Task: estimate the rev-vdW-DF2 result for IrF* → Ir* + F* on C-precovered Ir(111) (3.9 C/nm²) (supercell area of 1.03 nm²) (remark: this method missed its lab check on clean surfaces' barriers; the saddle has no imaginary mode on a rigid slab; the layer rearranges into a higher form than its reference, and a lower one may exist; the search may have missed a lower arrangement of the layer).
Answer: activation energy from the adsorbed reactant 1.71 eV, activation energy of the reverse reaction from the separately adsorbed products 0.35 eV and TS energy shift, covered minus clean surface, gas-referenced 0.28 eV

Q: What does r²SCAN with spin–orbit coupling + Boltzmann transport with a constant mean free path give for AuCu3-type LaTl$_3$ (r2SCAN-relaxed structure) (remark: not checked against measurements)?
A: The orbital magnetoresistance with the field perpendicular to the current (three-axis average, field × mean free path = 100 T nm) is 2.5 %, the orbital magnetoresistance with the field perpendicular to the current (three-axis average, field × mean free path = 1000 T nm) is 51 %, the orbital contribution to the longitudinal magnetoresistance at Bλ = 100 T nm, averaged over x, y and z is 1.4 % and the orbital contribution to the longitudinal magnetoresistance at Bλ = 1000 T nm, averaged over x, y and z is 25 %.